Cd1 O3 Pt1 [Cmcm] by HSE06 -> mean atomic volume 11.3 Å3/atom
sodium orthophosphate [Pmn2<sub>1</sub>] by PBEsol -> mean atomic volume 13.7 Å3/atom